{"compound": "magnesium tungsten oxide Mg4W2O9", "space_group": "C2/c", "method": "HSE", "ε_inf": 3.91, "index of refraction (n)": 1.98, "optical anisotropy Δn": 0.085, "R (below Eg)": 0.108, "electronic polarisability [Å³ per formula unit]": 18.9}
{"compound": "InPS4", "space_group": "I-4", "method": "HSE", "ε_inf": 4.87, "index of refraction (n)": 2.21, "optical anisotropy Δn": 0.044, "R (below Eg)": 0.142, "electronic polarisability [Å³ per formula unit]": 20.2, "measured": "refractive index = 2.475 (at 546 nm, along c)"}
{"compound": "barium strontium tin sulfide BaSr2SnS4", "space_group": "Imma", "method": "r2SCAN and r2SCAN+rVV10", "remark": "has imaginary modes", "ε_inf": 5.72, "index of refraction (n)": 2.39, "optical anisotropy Δn": 0.082, "R (below Eg)": 0.168, "electronic polarisability [Å³ per formula unit]": 32.7, "highest longitudinal-optic (LO) polar mode frequency [1/cm]": 279}
{"compound": "Na4 O5 Te1", "space_group": "P-1", "method": "HSE", "ε_inf": 2.77, "index of refraction (n)": 1.67, "optical anisotropy Δn": 0.076, "R (below Eg)": 0.062, "electronic polarisability [Å³ per formula unit]": 10.8}